Calculated properties

Calculations on orthorhombic Br2F2Sn [Cmmm, No. 65] with r²SCAN+D3(BJ) (remark: doubtful) yield a hole conductivity effective mass (directional harmonic mean) of 3.304 mₑ. With DFT (PBE), we obtain for monoclinic GaO3Sc [C2/m, No. 12] (-1% uniaxial strain along [100]) (remark: doubtful) a hole conductivity effective mass (directional harmonic mean) of 1.357 mₑ. Calculations on monoclinic Cd3HgS6Zn2 [Cm, No. 8] (+2.4% uniaxial strain along [100]) with r2SCAN meta-GGA yield a hole conductivity effective mass (directional harmonic mean) of 0.397 mₑ, an energy difference ΔE with respect to the unstrained lattice of 2.304 meV per atom and a uniaxial stress (tension positive) of 1.439 GPa. Calculations on TaVO5 [P21/m] (at 1.5 GPa) with r2SCAN meta-GGA yield a hole conductivity effective mass (directional harmonic mean) of 2.439 mₑ. Calculations on orthorhombic Cu2MgSe4Si [Pmn21, No. 31] (-1.5% uniaxial strain along [100]) with revTPSS yield a hole conductivity effective mass (directional harmonic mean) of 0.473 mₑ. Calculations on triclinic Ag3O4V [P-1, No. 2] (+1% biaxial strain in the (001) plane) with r2SCAN meta-GGA yield a hole conductivity effective mass (directional harmonic mean) of 1.247 mₑ, an energy difference ΔE with respect to the unstrained lattice of 0.363 meV per atom and an average in-plane normal stress (+ tensile, − compressive) of 0.564 GPa. With DFT (PBE), we obtain for monoclinic ordered Hf0.5Zr0.5O2 [P21/m, No. 11] (+2.25% shear strain between [100] and [010]) (remark: doubtful) a hole conductivity effective mass (directional harmonic mean) of 1.628 mₑ. Calculations on orthorhombic Br6CdCs2Pb [Pmm2, No. 25] with r²SCAN+rVV10 (remark: doubtful) yield a hole conductivity effective mass (directional harmonic mean) of 0.215 mₑ.